Simulation summary

α-quartz GeO$_2$ in #152, complex of a nitrogen dopant on an oxygen site and a nitrogen dopant on an oxygen site (N$_\text{O}$–N$_\text{O}$), charge +1, C1 symmetry, local vibrational mode: the 5th highest of 5, in a phonon gap / r2SCAN meta-GGA (remark: its lab check passed, but had no case like this) / isotope shift of the harmonic wavenumber (¹⁵N in place of ¹⁴N at both of the defect's N) -7.4 cm-1
α-Ge, complex of gallium at a substitutional site and silicon at a substitutional site (Ga$_\text{Ge}$–Si$_\text{Ge}$), at the measured lattice, charge -1, C3v symmetry, local vibrational mode: the highest of 2, mainly a stretch of Ga-Si / r2SCAN meta-GGA / isotope shift of the harmonic wavenumber (³⁰Si in place of ²⁸Si at the defect's Si) -10.4 cm-1